With SevenNet-0 (machine-learned potential), we obtain for CsBrF6 (caesium hexafluorobromate) [R-3m] an E_f of -1.53 eV per atom.

With PBEsol, we obtain for PtSeTe [C2/m] an E_f of -0.38 eV per atom.